First-principles data

PET-OMAD-S (machine-learned potential) run on gallium aluminum antimonide (GaAl2Sb3) (P3m1, trigonal), ε_[0001] = -2.4%, uniaxial finished: total energy per atom referenced to zero strain = 4.629 meV atom⁻¹, stress along the uniaxial loading direction (positive for tension) = -2.105 GPa
Stillinger-Weber (force field) run on ordered Cd0.5Zn0.5Se0.75Te0.25 (Pmm2, orthorhombic), under +1.2% shear between [001] and [010] finished: total energy per atom referenced to zero strain = 0.412 meV atom⁻¹, stress in shear = 0.415 GPa
Tersoff (force field) run on ordered Ge0.75Si0.25 (R-3m, rhombohedral), under biaxial strain of +1% in the (0001) plane finished: total energy per atom referenced to zero strain = 2.605 meV atom⁻¹, average in-plane normal stress (+ tensile, − compressive) = 1.867 GPa
SevenNet-0 (machine-learned potential) run on ordered Sc0.75In0.25N (C2/m, monoclinic), under biaxial strain of -1.5% in the (001) plane finished: total energy per atom referenced to zero strain = 6.048 meV atom⁻¹, average in-plane normal stress (+ tensile, − compressive) = -5.574 GPa
r2SCAN run on bixbyite In2O3, under biaxial strain of -2% in the (001) plane finished: total energy per atom referenced to zero strain = 8.802 meV atom⁻¹, average in-plane normal stress (+ tensile, − compressive) = -5.246 GPa
PBEsol run on cesium tin sulfide (Cs4SnS4) (P-43m, cubic), under biaxial strain of +3.6% in the (001) plane finished: total energy per atom referenced to zero strain = 6.921 meV atom⁻¹, average in-plane normal stress (+ tensile, − compressive) = 0.766 GPa
PBEsol run on L10 FeNi, under biaxial strain of -2% in the (001) plane (remark: doubtful) finished: total energy per atom referenced to zero strain = 7.801 meV atom⁻¹
GFN1-xTB (tight binding) run on rock salt TiN (Fm-3m, cubic), ε_[001] = -1%, uniaxial finished: total energy per atom referenced to zero strain = 0.731 meV atom⁻¹, stress along the uniaxial loading direction (positive for tension) = -2.797 GPa
PET-OMAD-S (machine-learned potential) run on hafnium zirconium nitride (HfZr2N3) (P-3m1, trigonal), ε_[11-20] = -2.4%, uniaxial finished: total energy per atom referenced to zero strain = 6.663 meV atom⁻¹, stress along the uniaxial loading direction (positive for tension) = -7.715 GPa
PBEsol run on manganese iron nickel oxide (MnFeNiO4) (Imma, orthorhombic), +1.6% axial strain along [100] at fixed cross-section (remark: doubtful) finished: total energy per atom referenced to zero strain = 1.761 meV atom⁻¹
PET-MAD-S 1.6 (machine-learned potential) run on Al5GaP6 (P31m), -1.6% biaxial strain in the (0001) plane finished: total energy per atom referenced to zero strain = 6.472 meV atom⁻¹, average in-plane normal stress (+ tensile, − compressive) = -3.221 GPa
PET-OMat-S (machine-learned potential) run on Ga6N3P2As (P3m1), -2.4% biaxial strain in the (0001) plane finished: total energy per atom referenced to zero strain = 11.37 meV atom⁻¹, average in-plane normal stress (+ tensile, − compressive) = -4.778 GPa